First-principles data

[r2SCAN+U] Co3Al2Si3O12 in Ia-3d, No. 230: occupation n_2p per O atom = 5.2, centroid of the occupied O 2p PDOS (E_VBM = 0) = -3.73 eV
[r²SCAN] TiIr4Zn2In in P4/mmm: total DOS at the Fermi energy calculated with SOC = 0.19 per eV per atom
[r²SCAN] Sr2Pd4GaAs3 in P-4m2, No. 115: unsigned quadrupole coupling constant (QCC) of Ga = 22.4 MHz, position of the highest-frequency peak in the gallium NQR spectrum = 11.2 MHz
[r²SCAN] V6RhSi in Pm-3, No. 200: g(E_F) = 1.14 per eV per atom
[r²SCAN] CaAg2Al3 in P6/mmm, No. 191: bulk modulus B_0 = 81 GPa
[r²SCAN] HfZrPd4Ga2 in P-6m2, No. 187: elastic stiffness C11 = 250 GPa, elastic stiffness C12 = 137 GPa, elastic stiffness C13 = 109 GPa, elastic stiffness C33 = 264 GPa, elastic stiffness C44 = 41.8 GPa
[r²SCAN] Mg2Pt3Zn in P-3m1, No. 164 (remark: elastically unstable): ρ_calc = 13 g/cm³
[r²SCAN] Ca2IrPd3Sn4 in P-4m2, No. 115 (remark: metallic, and in good metals electrons carry most of the heat): B/G ratio = 3.71, compressional wave velocity = 3.88 km/s, S-wave velocity V_S = 1.73 km/s, v_m = 1.95 km/s, θ_D = 207 K, κ_min = 0.52 W/(m K)
[r²SCAN] Sr5In2Al3Sn in P-6m2, No. 187: EFG V_zz (In) = -4.36 ×10²¹ V/m², In quadrupolar asymmetry parameter η_Q = 0.00, unsigned quadrupole coupling constant (QCC) of In = 81.4 MHz, position of the highest-frequency peak in the indium NQR spectrum = 13.6 MHz, EFG V_zz (Al) = 0.65 ×10²¹ V/m², Al quadrupolar asymmetry parameter η_Q = 0.27
[r²SCAN] Pt6Cu2B in Fm-3m, No. 225: bulk modulus B_0 = 228 GPa
[r²SCAN] V-phase Nb4Ni4Si7: nearest-neighbour Ni–Si distance = 2.32 Å, shortest Si–Si bond length = 2.34 Å, nearest-neighbour Nb–Si distance = 2.60 Å
[r²SCAN] Na4ScSbO6 in C2, No. 5: hole eff. mass (5° from a) = 4.5 m_e, hole effective mass m_h* at 5° from the (001) normal = 7.1 m_e, effective mass of holes in the b direction = 11 m_e
[r²SCAN] Ti2Ir3Zn in P4/mmm, No. 123: nearest-neighbour Ti–Ir distance = 2.61 Å, nearest-neighbour Ir–Zn distance = 2.66 Å
[r²SCAN] CaScPt2 in P4/mmm, No. 123: average Ca Bader charge = 1.36 e, average Sc Bader charge = 1.68 e, average Pt Bader charge = -1.52 e
[r²SCAN] YSc3Ru2 in P4/mmm, No. 123: nearest-neighbour Sc–Ru distance = 2.71 Å, shortest Y–Y bond length = 3.25 Å
[r²SCAN] TbBi2O4Br in P4/mmm, No. 123 (remark: 4f levels left out): pressure coefficient of the band gap dE_g/dP = -37.9 meV/GPa, theoretical band gap volume deformation potential = 2.52 eV, theoretical slope of the minimum direct gap vs. ln(V/V_0) = 1.81 eV, bulk modulus = 66.5 GPa